Simulation summary

* adsorbed SiH2OC(CF3)(CHC(CF3)(O)) on Ir(211): rev-vdW-DF2 (remark: a pose with a barely broken bond is lower; some starts fell apart, so it may be short-lived) shortest O–Ir bond length between adsorbate and surface 2.05 angstrom, shortest C–Ir bond length between adsorbate and surface 2.15 angstrom, shortest Si–Ir bond length between adsorbate and surface 2.38 angstrom, maximum O–C bond distance in the adsorbate 1.36 angstrom, length of the longest C-C bond within the adsorbed species 1.53 angstrom, d(O–Si) in the adsorbate 1.70 angstrom